Q: What does r2SCAN+rVV10 give for an α-In2Se3-structured In2S3 single layer (at -2% biaxial strain, uniform polarization reversal at fixed lattice, starting with the fourfold metal below and sixfold above, s is the path length over all atoms) (remark: not checked against measurements)?
A: The energy relative to the start at s = 2.82 Å is -84.2 meV per 5-atom cell, the energy relative to the start at s = 3.26 Å is -67.6 meV per 5-atom cell, the energy relative to the start at s = 3.61 Å is -30.7 meV per 5-atom cell, the energy relative to the start at s = 4 Å is 2.0 meV per 5-atom cell, the energy relative to the start at s = 4.42 Å is 12.3 meV per 5-atom cell and the energy relative to the start at s = 4.93 Å is 4.8 meV per 5-atom cell.